Calculated properties

## Ba4PI4Br (C2/m), +1.6% biaxial strain in the (100) plane, other dimensions held
PET-OMat-S (machine-learned potential) results
energy relative to the unstrained cell: 2.369 meV/atom
mean in-plane stress, positive in tension: 0.476 GPa

## alpha-VIr (Cmmm), -1.5% uniaxial strain along [100], other dimensions held
SevenNet-l3i5 (machine-learned potential) results
remark: doubtful: it relaxed to a cell whose proportions differ from the given one's by over 8%
energy relative to the unstrained cell: 2.825 meV/atom
uniaxial stress, positive in tension: -4.408 GPa

## YScIn$_{2}$N$_{4}$ (P4mm), -2% uniaxial strain along [001]
DFT-PBEsol results
energy relative to the unstrained cell: 3.880 meV/atom
uniaxial stress, positive in tension: -5.005 GPa

## β-diarsenic tritelluride (R$\bar{3}$m), -1.5% uniaxial strain along [0001]
r2SCAN+D3(BJ) results
energy relative to the unstrained cell: 0.553 meV/atom
uniaxial stress, positive in tension: -0.429 GPa

## Al3PAs2 (I-4m2), +1.6% biaxial strain in the (110) plane
DFT-r2SCAN results
energy relative to the unstrained cell: 4.300 meV/atom
mean in-plane stress, positive in tension: 1.928 GPa

## BaYF$_{5}$ (P4/mmm), -1.5% biaxial strain in the (001) plane
BLYP results
energy relative to the unstrained cell: 4.008 meV/atom
mean in-plane stress, positive in tension: -2.883 GPa

## LiScSn$_{2}$O$_{6}$ (R3), -1.2% uniaxial strain along [0001]
PET-OMat-S (machine-learned potential) results
energy relative to the unstrained cell: 0.888 meV/atom
uniaxial stress, positive in tension: -2.138 GPa

## wolframite-type indium orthovanadate, +1.5% biaxial strain in the (100) plane, other dimensions held
DFT-PBEsol results
energy relative to the unstrained cell: 5.622 meV/atom
mean in-plane stress, positive in tension: 5.307 GPa

## magnesium orthogermanate (Imma), +2% uniaxial strain along [001]
PET-OMat-S (machine-learned potential) results
energy relative to the unstrained cell: 2.193 meV/atom
uniaxial stress, positive in tension: 3.254 GPa

## 15R-zinc monosulfide (R3m), +3.6% uniaxial strain along [11-20]
DFT-PBEsol results
energy relative to the unstrained cell: 6.929 meV/atom
uniaxial stress, positive in tension: 3.188 GPa

## LuSb2O4Cl (P4/mmm), +1.6% biaxial strain in the (100) plane
MS0 results
energy relative to the unstrained cell: 2.020 meV/atom
mean in-plane stress, positive in tension: 1.654 GPa

## cubic CdO2 (Pa-3), -1.2% biaxial strain in the (110) plane
vdW-DF-C09 results
energy relative to the unstrained cell: 1.682 meV/atom
mean in-plane stress, positive in tension: -1.743 GPa

## Zn6S2TeSe3 (P1), +0.75% uniaxial strain along [001]
DFT-PBEsol results
energy relative to the unstrained cell: 0.310 meV/atom
uniaxial stress, positive in tension: 0.605 GPa

## In$_{6}$NP$_{2}$As$_{3}$ (P3m1), -2% biaxial strain in the (0001) plane
DFT-r2SCAN results
energy relative to the unstrained cell: 8.677 meV/atom
mean in-plane stress, positive in tension: -2.818 GPa

## MgPbSn$_{2}$Te$_{4}$ (P2/m), +3% biaxial strain in the (001) plane
PET-MAD-S 1.6 (machine-learned potential) results
energy relative to the unstrained cell: 10.17 meV/atom
mean in-plane stress, positive in tension: 1.712 GPa

## fluorite-type nickel disilicide, +2.25% shear strain between [110] and [001]
MACE-MPA-0 (machine-learned potential) results
energy relative to the unstrained cell: 1.197 meV/atom
shear stress: 1.267 GPa

## ZnAlSbTe (R3m), -2% uniaxial strain along [1-100]
DFT-PBEsol results
energy relative to the unstrained cell: 2.538 meV/atom
uniaxial stress, positive in tension: -1.415 GPa

## β-divanadium pentoxide, +2.4% biaxial strain in the (001) plane
optB88-vdW results
energy relative to the unstrained cell: 9.383 meV/atom
mean in-plane stress, positive in tension: 5.351 GPa

## CeScSi (I4/mmm), -2% biaxial strain in the (001) plane
SevenNet-0 (machine-learned potential) results
energy relative to the unstrained cell: 6.392 meV/atom
mean in-plane stress, positive in tension: -2.184 GPa

## zirconium triselenide (P2$_{1}$/m), +1% uniaxial strain along [010]
GFN1-xTB (tight binding) results
energy relative to the unstrained cell: 0.582 meV/atom
uniaxial stress, positive in tension: 0.906 GPa

## MgHg$_{6}$Te$_{7}$ (R3m), +0.8% uniaxial strain along [0001]
DFT-r2SCAN results
energy relative to the unstrained cell: 0.343 meV/atom
uniaxial stress, positive in tension: 0.399 GPa

## Hg$_{3}$ZnS$_{2}$Te$_{2}$ (Pmm2), -1.2% biaxial strain in the (001) plane
DFT-PBEsol results
energy relative to the unstrained cell: 1.242 meV/atom
mean in-plane stress, positive in tension: -0.597 GPa

## 2H-tungsten(IV) selenide, +2.25% biaxial strain in the (0001) plane
GFN1-xTB (tight binding) results
energy relative to the unstrained cell: 11.58 meV/atom
mean in-plane stress, positive in tension: 4.198 GPa

## CdZn$_{2}$S$_{3}$ (P3m1), +1.6% biaxial strain in the (11-20) plane
PET-OMAD-S (machine-learned potential) results
energy relative to the unstrained cell: 4.166 meV/atom
mean in-plane stress, positive in tension: 1.964 GPa